Calculated properties

Q: What does r2SCAN meta-GGA give for Y₆Mg₅Ag [Cmmm]?
A: The spectral width of the hyperbolic regime is 0.00 eV and the ⟨ε_2^inter⟩ (800–2500 nm) is 21.

Q: What does r2SCAN meta-GGA give for Ca₄Pt₂Ag [R-3m]?
A: The spectral width of the hyperbolic regime is 0.00 eV and the ⟨ε_2^inter⟩ (800–2500 nm) is 32.

Task: estimate the r2SCAN meta-GGA result for MgSc₂Ta₃N₆ [C2/m].
Answer: spectral width of the hyperbolic regime 0.31 eV and ⟨ε_2^inter⟩ (800–2500 nm) 29

Task: estimate the r2SCAN meta-GGA result for V₃Mo₂Pd [P4/mmm].
Answer: spectral width of the hyperbolic regime 0.00 eV and ⟨ε_2^inter⟩ (800–2500 nm) 73

Task: estimate the r2SCAN meta-GGA result for Zn₁₁InGa [C2/m].
Answer: spectral width of the hyperbolic regime 0.00 eV and ⟨ε_2^inter⟩ (800–2500 nm) 90

Q: What does r2SCAN meta-GGA give for Sc₄PtZn₃ [Pmmm]?
A: The spectral width of the hyperbolic regime is 0.00 eV and the ⟨ε_2^inter⟩ (800–2500 nm) is 26.

Q: What does r2SCAN meta-GGA give for CaZn₅ [Cmcm]?
A: The spectral width of the hyperbolic regime is 0.00 eV and the ⟨ε_2^inter⟩ (800–2500 nm) is 38.

Task: estimate the r2SCAN meta-GGA result for CoZnGa [Pmmm].
Answer: spectral width of the hyperbolic regime 0.00 eV and ⟨ε_2^inter⟩ (800–2500 nm) 49

Q: What does r2SCAN meta-GGA give for Zr₃RhPd₂ [Cmmm]?
A: The spectral width of the hyperbolic regime is 0.00 eV and the ⟨ε_2^inter⟩ (800–2500 nm) is 42.

Task: estimate the r2SCAN meta-GGA result for Rh2IrZn8 [Immm].
Answer: spectral width of the hyperbolic regime 0.00 eV and ⟨ε_2^inter⟩ (800–2500 nm) 31

Task: estimate the r2SCAN meta-GGA result for LaPd2ZnGa [I-4m2].
Answer: spectral width of the hyperbolic regime 0.00 eV and ⟨ε_2^inter⟩ (800–2500 nm) 38

Q: What does r2SCAN meta-GGA give for Cu₅Au₂Ga [I4/mmm]?
A: The spectral width of the hyperbolic regime is 0.00 eV and the ⟨ε_2^inter⟩ (800–2500 nm) is 27.

Q: What does r2SCAN+rVV10 give for mitrofanovite Pt₃Te₄?
A: The spectral width of the hyperbolic regime is 0.00 eV and the ⟨ε_2^inter⟩ (800–2500 nm) is 43.

Task: estimate the r2SCAN meta-GGA result for BaAu₃Al₄ [P4/mmm].
Answer: spectral width of the hyperbolic regime 0.00 eV and ⟨ε_2^inter⟩ (800–2500 nm) 32

Task: estimate the r2SCAN+rVV10 result for Sn₆As₂Te₃S [C2/m].
Answer: spectral width of the hyperbolic regime 0.00 eV and ⟨ε_2^inter⟩ (800–2500 nm) 25

Task: estimate the r2SCAN meta-GGA result for Ag2Zn4Ga [C2/m].
Answer: spectral width of the hyperbolic regime 0.00 eV and ⟨ε_2^inter⟩ (800–2500 nm) 37

Task: estimate the r2SCAN meta-GGA result for Ca₃RhAg₂ [Cmmm].
Answer: spectral width of the hyperbolic regime 0.00 eV and ⟨ε_2^inter⟩ (800–2500 nm) 39

Task: estimate the r2SCAN meta-GGA result for CaCuSn₄ [Cmcm].
Answer: spectral width of the hyperbolic regime 0.00 eV and ⟨ε_2^inter⟩ (800–2500 nm) 43

Q: What does r2SCAN meta-GGA give for ordered Ba₀.₂₅Sr₀.₇₅Zn₂ [P3m1]?
A: The spectral width of the hyperbolic regime is 0.00 eV and the ⟨ε_2^inter⟩ (800–2500 nm) is 40.

Q: What does r2SCAN meta-GGA give for Mg₅Ag₄Ga₄ [I4/m]?
A: The spectral width of the hyperbolic regime is 0.00 eV and the ⟨ε_2^inter⟩ (800–2500 nm) is 71.

Task: estimate the r2SCAN meta-GGA result for CaPdAuGa₂ [P4/nmm].
Answer: spectral width of the hyperbolic regime 0.00 eV and ⟨ε_2^inter⟩ (800–2500 nm) 47

Q: What does r2SCAN meta-GGA give for Mg3Pt2Ag [Cmmm]?
A: The spectral width of the hyperbolic regime is 0.00 eV and the ⟨ε_2^inter⟩ (800–2500 nm) is 37.

Q: What does r2SCAN meta-GGA give for HfPdZn₄ [P6/mmm]?
A: The spectral width of the hyperbolic regime is 0.00 eV and the ⟨ε_2^inter⟩ (800–2500 nm) is 40.

Q: What does r2SCAN meta-GGA give for La3Zn [P4/mmm]?
A: The spectral width of the hyperbolic regime is 0.00 eV and the ⟨ε_2^inter⟩ (800–2500 nm) is 42.